Computed values

compound  case  method  remark  result
α-cristobalite SiO₂(101) with 4.9 single Si-OH groups per nm²  reaction O-MoCl4* + MeOH → O-MoCl3(OMe)* + HCl (co-reactant's ligand exchange; following O-H* + MoCl5 → O-MoCl4* + HCl; the grafted Mo is bonded to one O of the surface), 1.63 nm² surface cell  HSE06-D3(BJ)//r2SCAN+rVV10 with a CCSD(T) cluster correction  r2SCAN+rVV10 missed its lab check on barriers; the saddle may be that of another motion  Ea (relative to the adsorbed state) 0.86 eV; ΔETS with reactants at infinite separation as reference -0.27 eV; barrier for the back reaction of the adsorbed products 0.09 eV; max(Ej − Ei) over all states i and later states j of the reaction path, including the desorbed state 1.20 eV
a-In–Ga–Zn–O with cation ratio In:Ga:Zn = 1:2:1  O atom (neighbours Ga at 1.89 Å (which has 4 O), Zn at 2.06 Å (4 O), In at 2.13 Å (6 O), Zn at 2.28 Å (5 O); 2.31 Å from the defect) at interstitial H (charge 0; as H on metal; nearest metals Zn at 1.7 Å, Ga at 2.3 Å, Ga at 2.6 Å, Ga at 2.9 Å and Ga at 3.0 Å)  HSE06 on r2SCAN geometries  a learned potential made the glass; this form is never the stable one in HSE06  s-like net spin within the atom's PAW radius 0.007 electrons; p component of the local spin magnetization in the PAW sphere 0.091 electrons
free-standing α-Al₂O₃(11-20) slab (corundum, R-3c) with 6 cation layers  planes indexed using lattice constants 4.8, 4.8, 13.0 Å, after adsorption of 2 NH₃ on each face of the 36 Å² cell  one-shot HSE06 on r2SCAN+rVV10 orbitals and geometries  not checked against measurements; sensitive to the arrangement of H; the k-mesh can miss a band edge  IP (average of both sides) 5.78 eV
the gas-phase reaction Si(NEtMe)(OMe)3 → Si(OMe)3 + NEtMe  -  PBE0-D3(BJ)  not checked against measurements  bond dissociation enthalpy (BDE) at 298 K 404.2 kJ mol⁻¹; ΔrS(298 K, 1 bar) 204 J/(mol K)
oxygen vacancy in amorphous In–Ga–Zn–O (In:Ga:Zn = 2:3:1)  N = 174 atoms, sample 2  DD-PBE0  a learned potential made the glass; not checked against measurements; the highest saddle's energy is only estimated; corrected for the glass's own relaxation  effective long-range hopping barrier with the deepest site as energy zero, charge +2 1.97 eV
CH₃NCH₂(ads) → CH₃NCH(ads) + H(ads) on IrAl(110) with mixed Al/Ir termination  -  rev-vdW-DF2  the saddle has no imaginary mode on a rigid slab  C-H bond length in the transition state (breaking bond) 1.30 Å; Q_ads^TS (Bader, net) -0.61 e; ΔE_ZPE‡ for the forward reaction -0.11 eV
free-standing wurtzite (P6_3mc) GaN(10-10) slab with 6 cation layers  (2×1) surface cell of 33 Å², 2 HF adsorbed per side  r2SCAN+rVV10  not checked against measurements; sensitive to the arrangement of H; the k-mesh can miss a band edge  IP (average of both sides) 8.04 eV; electron affinity referenced to the mean vacuum level of the two surfaces 5.41 eV; calculated band gap Eg (counting any surface states) 2.63 eV
CH3 adsorbed on Rh(111) precovered with 9.9 CO per nm²  1.01 nm² cell  optB88-vdW//rev-vdW-DF2  the same calculation in rev-vdW-DF2 missed its lab check on clean surfaces  adsorption energy E_ads (negative = bound) -1.66 eV; change in adsorption energy relative to the clean surface (positive = weaker binding) 0.34 eV
Sn-doped polar orthorhombic (Pca2_1) ZrO₂ with Sn on 3.12% of the cation sites and uncompensated vacancies on 1.56% of the O sites  no applied stress, random alloy modelled by one Zr₃₁SnO₆₃ SQS, single-domain, axis convention: 1 the longest axis, 3 parallel to P on the fluorite-referenced branch  r2SCAN+rVV10  not checked against measurements  piezoelectric constant e33 -1.50 C m⁻²; piezoelectric constant e31 -1.73 C m⁻²; piezoelectric constant e32 -2.04 C m⁻²; piezoelectric constant e15 -0.28 C m⁻²; piezoelectric constant e24 0.73 C m⁻²
the reaction SiCl3OH* → SiCl3* + OH* on Si-terminated tetragonal WSi2(112)  -  RPBE//rev-vdW-DF2  the saddle is mainly another motion than the bond's breaking  ETS relative to the gas-phase reactant 0.93 eV
a-In–Ga–Zn–O with cation ratio In:Ga:Zn = 1:1:2  O atom (bonded to 4 Zn at 1.93 to 2.11 Å), sample 1, generated by quenching, no defect introduced  HSE06 on r2SCAN geometries  such values missed their lab check; a learned potential made the glass  C_Q(¹⁷O) 2.11 MHz
MgO  interstitial Cu, defect charge of +1  GGA-PBEsol  rough, as an atom is too loosely held to be harmonic  stretching force constant between copper and each of its 4 nearest oxygen atoms 7.8 eV/Å²; stretching force constant between copper and each of its 4 nearest magnesium atoms 9.3 eV/Å²